* SiBr3I(ads) → SiBr2I(ads) + Br(ads) on Si-terminated C54-phase TiSi2(111): optB88-vdW//rev-vdW-DF2 (remark: not checked against measurements) energy of reaction with all species adsorbed separately -1.07 eV
* bare (110) face of molybdenum, reaction Hf(NMe2)4 → C8H23HfN4* + H* (by C-H scission; Hf(NMe2)4 = tetrakis(dimethylamido)hafnium) at a full inhibitor layer of butanethiol (bound by BuSH → C4H9S* + ½ H2; 5.9 per nm²), less one molecule per cell,, in-plane cell area 1.54 nm²: optB88-vdW//r2SCAN+rVV10 (remark: not checked against measurements; a product has no bond to the surface, and might desorb) ΔEr for forming the adsorbed products from the non-interacting reactants 0.13 eV
* dissociation of adsorbed Al(CH3CH(CH2)CH3)Br into adsorbed AlBr and CH3CH(CH2)CH3 on Al-terminated Al3Ti(110): RPBE//rev-vdW-DF2 (remark: this method puts whole depositions too far uphill) energy of reaction with all species adsorbed separately 0.38 eV
* hydroxylated α-cristobalite SiO2(101) with 4.9 single silanols per nm², reaction O-SiH2(NHtBu)* → O-SiH2(NH2)* + Me2C=CH2 (alkene elimination; following O-H* + SiH2(NHtBu)2 → O-SiH2(NHtBu)* + tBuNH2; the grafted Si is bonded to one O of the surface), in-plane supercell area 1.63 nm²: HSE06-D3(BJ)//r2SCAN+rVV10 (remark: not checked against measurements) energy change of reaction, final state = separated products 0.94 eV, ΔE_rxn (adsorbed products, before desorption) 0.61 eV, energy needed to release the adsorbed product into the gas phase 0.34 eV
* β-Si3N4(0001) with 6.0 NH2 and 6.0 NH per nm², reaction N-H* + N-Hf(NMe2)3* → (N)2Hf(NMe2)2* + HNMe2 (later ligand exchange; following N-H* + Hf(NMe2)4 → N-Hf(NMe2)3* + HNMe2; the grafted Hf is bonded to one NH and one NH2 of the surface), 1.50 nm² cell: HSE06-D3(BJ)//r2SCAN+rVV10 (remark: not checked against measurements) energy change of reaction, final state = separated products 0.73 eV, ΔE_rxn (separated products, best site found) 0.31 eV, ΔE_rxn (adsorbed products, before desorption) 0.02 eV, energy needed to release the adsorbed product into the gas phase 0.72 eV
* CH3CH2CH(a) → CH3CH2C(a) + H(a) on NiSi(111)-Ni/Si: rev-vdW-DF2 (remark: not checked against measurements) energy of reaction with all species adsorbed separately 0.03 eV
* elementary step SiHF2* + * → SiF2* + H* on tetragonal WSi2(112) with Si termination: optB88-vdW//rev-vdW-DF2 (remark: not checked against measurements) energy of reaction with all species adsorbed separately -0.20 eV
* otherwise clean Ge(001) 2×1 surface with one substitutional As atom dimerised with the first atom, reaction H* + H* → H2(g) (recombinative desorption) at neighbouring atoms of two dimers in one row (Ge-H and Ge-H), in-plane supercell area 2.56 nm²: r2SCAN+rVV10 (remark: not checked against measurements) energy change of reaction, final state = separated products 1.31 eV, ΔE_rxn (adsorbed products, before desorption) 1.26 eV, energy needed to release the adsorbed product into the gas phase 0.05 eV
* C2H5(a) → C2H4(a) + H(a) on IrAl(110)-Al/Ir: RPBE//rev-vdW-DF2 (remark: not checked against measurements) energy of reaction with all species adsorbed separately -0.49 eV
* reaction Ru(acac)* → Ru* + acac* on Ru(10-15), acac: acetylacetonate: optB88-vdW//rev-vdW-DF2 (remark: this method puts whole depositions too far uphill) energy of reaction with all species adsorbed separately -0.09 eV
* SiHCH2CHCH2* → CH2CHCH2* + SiH* step on Si-terminated RhSi(011), MnP prototype, with b < a < c: rev-vdW-DF2 (remark: not checked against measurements) energy of reaction with all species adsorbed separately 0.31 eV
* reaction Rh(cod)* + O* → Rh* + cyclo[CH(O)CH2CH2CHCHCH2CH2CH]* on Rh(111), cod: 1,5-cyclooctadiene: RPBE//rev-vdW-DF2 (remark: this method puts whole depositions too far uphill) energy of reaction with all species adsorbed separately 2.21 eV
* I transfer from adsorbed SiF3I to the Mo/Si-terminated tetragonal MoSi2(110) surface to give SiF3* and I*: optB88-vdW//rev-vdW-DF2 (remark: not checked against measurements) energy of reaction with all species adsorbed separately -1.46 eV
* bare (111) face of platinum, reaction HfCpCl3 → C5H4Cl3Hf* + H* (by C-H scission; HfCpCl3 = trichloro(cyclopentadienyl)hafnium), in-plane cell area 1.07 nm²: rev-vdW-DF2//r2SCAN+rVV10 (remark: not checked against measurements; its electronic state is in doubt) reaction energy to the adsorbed products relative to the separated reactants (annealed surface) -1.55 eV
* clean Si(001)-2×1, reaction GeCl2(g) → GeCl2* (addition to dangling bonds; the Ge atom bridges the two sites) at neighbouring atoms of two dimers in one row (bare Si and bare Si), 2.36 nm² cell: r2SCAN+rVV10 (remark: not checked against measurements; a state with two lone dangling bonds may have a lower, spin-polarized form) overall reaction energy, from the separated reactants to the product -2.03 eV
* reaction Ir(acac)* → Ir* + acac* on Ir(111), acac: acetylacetonate: rev-vdW-DF2 (remark: this method puts whole depositions too far uphill) energy of reaction with all species adsorbed separately 0.53 eV